Computed values

| Formula | Symmetry | Theory | Re(ε) at 633 nm | Absorptive part ε<sub>2</sub> of the complex permittivity for 633 nm light |
|---|---|---|---|---|
| Sc<sub>8</sub>GeSe<sub>4</sub>S<sub>3</sub> | R-3m | r2SCAN meta-GGA | 0.54 | 6.0 |
| Ru<sub>2</sub>FeCr | P4/mmm | r2SCAN meta-GGA | -2.1 | 36 |